DFT results

Al4GeO4 (space group Cmc21) / r2SCAN / formation energy: -2.34 eV/atom
Zr4B3C (space group Pm-3m) / r²SCAN-L / formation energy: -0.56 eV/atom